Task: estimate the rSCAN result for O substituting for N in In3NPAs in P3m1 (1 in 4).
Answer: density of states within about 0.4 eV of the Fermi energy 0.095 states/eV per atom

Task: estimate the DFT-PBEsol result for Cu6AlBi in P-6m2.
Answer: density of states within about 0.4 eV of the Fermi energy 0.315 states/eV per atom

Task: estimate the DFT-PBE result for a neutral Ni-on-Al antisite (Ni_Al) (6-fold site) in delta-Al3Ni2 in P-3m1 (supercell size: 30 atoms).
Answer: density of states within about 0.4 eV of the Fermi energy 0.413 states/eV per atom

Q: What does DFT (r2SCAN) give for H substituting for O (next to 2 Ir and 1 Ti) in TiIrO4 in Cmmm (1 in 16)?
A: The density of states within about 0.4 eV of the Fermi energy is 0.295 states/eV per atom.